DFT results

When Cs₂Cd₃Te₄ (space group Ibam) is calculated with r2SCAN+rVV10, the formation energy is -0.87 eV atom⁻¹.
When KBe₁₆Sb₅O₂₈ (space group Cmm2) is calculated with DFT (r2SCAN), the formation energy is -2.46 eV atom⁻¹.
We ran DFT (r2SCAN) on the (001) surface of AuGaTe2 (space group I-42m) and found that its surface energy γ is 0.11 J/m2.
We ran r2SCAN+rVV10 on NiScSe (space group P4/nmm) and found that its mass density is 5.62 g/cc and its cohesive energy of the solid is 5.00 eV atom⁻¹.
When BaAgCuTiSe₄ (space group I4̄) is calculated with DFT (r2SCAN), the formation energy is -1.10 eV atom⁻¹.
We ran r2SCAN+U on Fe₇V₃O₁₆ (space group P1) (remark: the magnetic order is undecided) and found that its magnetization M is 0.27 Bohr magnetons per atom.
We ran r2SCAN+U+rVV10 on WSeF₂ (space group P42₁2) (NSP calculation) and found that its mean atomic volume is 19.4 Å3/atom.
We ran DFT (r2SCAN) on CsCuHfS₃ (space group Pnma) (remark: the crystal is unstable) and found that its reaction energy for loss of solid sulfur is 1.55 eV per S atom.